Calculated properties

* GdV6Sn6 (P6/mmm): r2SCAN, with independent particles imaginary part of the film's refractive index at 248 nm 2.83, refractive index n of the film at 248 nm 2.36
* tetragonal Ba2AgTeO6 (I4/m): r2SCAN with the gap of HSE06, with independent particles imaginary part of the film's refractive index at 248 nm 0.38, refractive index n of the film at 248 nm 2.02
* PdAsSe (P213): r2SCAN+rVV10, with independent particles imaginary part of the film's refractive index at 248 nm 2.07, refractive index n of the film at 248 nm 1.65
* rhombohedral Li3ZnF6 (R3): r2SCAN, with independent particles imaginary part of the film's refractive index at 248 nm 0.01, refractive index n of the film at 248 nm 1.24
* hexagonal SrAgBi (P63/mmc): r2SCAN, with independent particles imaginary part of the film's refractive index at 248 nm 1.97, refractive index n of the film at 248 nm 1.59
* orthorhombic Rb2NiAuO4 (Amm2): r2SCAN with the gap of HSE06, with independent particles imaginary part of the film's refractive index at 248 nm 0.22, refractive index n of the film at 248 nm 2.11
* triclinic GeSiTe3 (P-1): r2SCAN+rVV10 with the gap of HSE06, with independent particles imaginary part of the film's refractive index at 248 nm 1.87, refractive index n of the film at 248 nm 2.70
* orthorhombic LaTl2Bi2 (Cmcm): r2SCAN+rVV10, with independent particles imaginary part of the film's refractive index at 248 nm 2.54, refractive index n of the film at 248 nm 1.26
* Pd4As3Se5 (R3): r2SCAN+rVV10, with independent particles imaginary part of the film's refractive index at 248 nm 1.90, refractive index n of the film at 248 nm 1.67
* rhombohedral Sc3IrO6 (R-3): r2SCAN with the gap of HSE06, with independent particles imaginary part of the film's refractive index at 248 nm 0.29, refractive index n of the film at 248 nm 2.49
* Co7Pt6 (R-3m): r2SCAN, with independent particles imaginary part of the film's refractive index at 248 nm 2.41, refractive index n of the film at 248 nm 1.35
* SrHg2In2 (I4/mmm): r2SCAN+rVV10, with independent particles imaginary part of the film's refractive index at 248 nm 2.35, refractive index n of the film at 248 nm 0.71